Sn3Si6C [Imm2]; optB88-vdW; near-Fermi-level density of states (DOS, window half-width ≈ 0.2 eV): 0.124 states/eV per atom
Au2Zr, (110) film, approximately 10 Å thick, with Cd on the outermost Au sites; WC; near-Fermi-level density of states (DOS, window half-width ≈ 0.2 eV): 0.853 states/eV per atom